Simulation summary

formula & symmetry & case & theory & result \\
\hline
Na2H2Ni3P2O10 & P-1 & S substituting for O (site 3 of 4), 1 in 20 & PBEsol+DMFT & largest screened d-shell local moment in the paramagnetic phase 1.879 μ_B; largest unscreened (instantaneous) d-shell local moment 1.910 μ_B \\
hexagonal Co4NiPd3 & P-6m2, No. 187 & - & PBEsol+DMFT & largest screened d-shell local moment in the paramagnetic phase 1.469 μ_B; largest unscreened (instantaneous) d-shell local moment 1.848 μ_B; quasiparticle mass enhancement 3.463 \\
cubic HfMn2Nb & Fm-3m, No. 225 & neutral missing Hf atom (V_Hf), supercell size: 32 atoms & PBEsol+DMFT & largest screened d-shell local moment in the paramagnetic phase 0.740 μ_B; largest unscreened (instantaneous) d-shell local moment 2.053 μ_B \\
rhombohedral cobalt (Co) & R-3m, No. 166 & (0001) face, 6.7 Å slab & PBEsol+DMFT & largest screened d-shell local moment in the paramagnetic phase 1.579 μ_B; largest unscreened (instantaneous) d-shell local moment 1.877 μ_B; quasiparticle mass enhancement 3.346 \\
rhombohedral Ga4Mn & R-3m, No. 166 & Ru replacing Ga (Ru_Ga), substitution level 1/24 & PBEsol+DMFT & largest screened d-shell local moment in the paramagnetic phase 0.691 μ_B; largest unscreened (instantaneous) d-shell local moment 2.014 μ_B \\
FeLiO6Pb2 & - & (010) slab, roughly 8 angstroms thick, using the ordered phase's crystallographic axes, outermost lead atoms replaced by tin & PBEsol+DMFT & largest screened d-shell local moment in the paramagnetic phase 4.709 μ_B; largest unscreened (instantaneous) d-shell local moment 4.737 μ_B \\
orthorhombic Cl3I3Ti2 & Amm2, No. 38 & - & PBEsol+DMFT & largest screened d-shell local moment in the paramagnetic phase 0.573 μ_B; largest unscreened (instantaneous) d-shell local moment 1.484 μ_B \\
tetragonal Co4Ir2NiRh & P4/mmm, No. 123 & neutral Rh on the Ni site (Rh_Ni), supercell size: 32 atoms & PBEsol+DMFT & largest screened d-shell local moment in the paramagnetic phase 0.497 μ_B; largest unscreened (instantaneous) d-shell local moment 1.576 μ_B \\
monoclinic Se4TiZr & P2/m, No. 10 & Sb replacing Se (Sb_Se) (next to 2 Ti and 1 Zr), substitution level 1/16 & PBEsol+DMFT & largest screened d-shell local moment in the paramagnetic phase 0.043 μ_B; largest unscreened (instantaneous) d-shell local moment 1.488 μ_B \\
Cr4Al3 & I4/mmm & Ga substituting for Al (next to 8 Al and 6 Cr), 1 in 15 & PBEsol+DMFT & largest screened d-shell local moment in the paramagnetic phase 0.388 μ_B; largest unscreened (instantaneous) d-shell local moment 2.002 μ_B \\
BaTi2AlO6 & Cm & neutral F interstitial, 30-atom cell & PBEsol+DMFT & largest screened d-shell local moment in the paramagnetic phase 0.973 μ_B; largest unscreened (instantaneous) d-shell local moment 1.388 μ_B \\
tetragonal ClCuIO2Sr2 & I4mm, No. 107 & (100) face, 4.0 Å slab & PBEsol+DMFT & largest screened d-shell local moment in the paramagnetic phase 0.871 μ_B; largest unscreened (instantaneous) d-shell local moment 0.947 μ_B \\
Mn13Si3 & Pm-3m & - & PBEsol+DMFT & largest screened d-shell local moment in the paramagnetic phase 2.494 μ_B; largest unscreened (instantaneous) d-shell local moment 2.899 μ_B \\
orthorhombic Co5Ta3Ti3W & Imm2, No. 44 & - & PBEsol+DMFT & largest screened d-shell local moment in the paramagnetic phase 0.525 μ_B; largest unscreened (instantaneous) d-shell local moment 1.602 μ_B; quasiparticle mass enhancement 1.589 \\
delafossite CoO2Pd & - & - & PBEsol+DMFT & largest screened d-shell local moment in the paramagnetic phase 0.097 μ_B; largest unscreened (instantaneous) d-shell local moment 1.031 μ_B \\
monoclinic CoMg2RuSb2 & C2/c, No. 15 & - & PBEsol+DMFT & largest screened d-shell local moment in the paramagnetic phase 0.398 μ_B; largest unscreened (instantaneous) d-shell local moment 1.398 μ_B \\
MoMnGaN & P-3m1 & - & PBEsol+DMFT & largest screened d-shell local moment in the paramagnetic phase 1.762 μ_B; largest unscreened (instantaneous) d-shell local moment 2.528 μ_B \\
tetragonal CoNi2Pd & P4/mmm, No. 123 & - & PBEsol+DMFT & largest screened d-shell local moment in the paramagnetic phase 1.416 μ_B; largest unscreened (instantaneous) d-shell local moment 1.810 μ_B; quasiparticle mass enhancement 3.084 \\
tialite (aluminum titanate) & - & Ni replacing Al (Ni_Al), 25% Ni-doped & PBEsol+DMFT & largest screened d-shell local moment in the paramagnetic phase 0.993 μ_B; largest unscreened (instantaneous) d-shell local moment 1.381 μ_B \\
cubic GeMn3 & Pm-3m, No. 221 & - & PBEsol+DMFT & largest screened d-shell local moment in the paramagnetic phase 1.933 μ_B; largest unscreened (instantaneous) d-shell local moment 2.616 μ_B \\
tetragonal InRh2Zr2 & P4/mbm, No. 127 & - & PBEsol+DMFT & largest screened d-shell local moment in the paramagnetic phase 0.030 μ_B; largest unscreened (instantaneous) d-shell local moment 1.209 μ_B \\
monoclinic indium niobate & - & Mo replacing Nb (Mo_Nb), substitution level 1/4 & PBEsol+DMFT & largest screened d-shell local moment in the paramagnetic phase 0.855 μ_B; largest unscreened (instantaneous) d-shell local moment 1.622 μ_B \\
LiSr4Fe3O12 & Im-3m & - & PBEsol+DMFT & largest screened d-shell local moment in the paramagnetic phase 2.882 μ_B; largest unscreened (instantaneous) d-shell local moment 3.151 μ_B \\
tetragonal CoCuMoNi4W & I4mm, No. 107 & - & PBEsol+DMFT & largest screened d-shell local moment in the paramagnetic phase 1.027 μ_B; largest unscreened (instantaneous) d-shell local moment 2.037 μ_B; quasiparticle mass enhancement 1.416 \\